At the r2SCAN ΔSCF level, the Au$_\text{Si}$-Li$_\text{i}$ complex in c-silicon (charge -2, atom: Li with 1 Au at 2.40 Å and 9 Si at 2.48 to 2.76 Å, part of the defect) (remark: such values missed their lab check, which had only other elements; one k-point can split like atoms by about 0.3 eV) shows a Li 1s core-level shift with respect to the lithium interstitial in the +1 charge state of -1.81 eV, a Li 1s BE shift due to initial-state effects, relative to the Li_i defect at q = +1 of -1.74 eV and a final-state contribution to the Li 1s core-level shift relative to interstitial Li in charge state +1 of -0.07 eV.
At the PBEsol ΔSCF on r2SCAN geometries level, Li on Ga's site next to interstitial H in wurtzite GaN (P63mc) (charge -1, atom: Li with 1 H at 1.81 Å, 3 N at 1.92 Å and 3 Ga at 2.66 Å, part of the defect) (remark: such values missed their lab check, which had only other elements) shows a ΔE$_{B}$(Li 1s) relative to Li_Ga (q = -2) of 0.96 eV.
At the HSE06 ΔSCF on r2SCAN geometries level, the Al$_\text{Ga}$-Li$_\text{Ga}$ complex in beta-gallium oxide (C2/m) (charge -2, on the Ga site with 6 O at 1.94 to 2.07 Å, atom: Li with 6 O at 1.97 to 2.29 Å, part of the defect) (remark: such values missed their lab check, which had only other elements) shows a ΔE$_{B}$(Li 1s) relative to Li_Ga (q = -2) of 0.03 eV.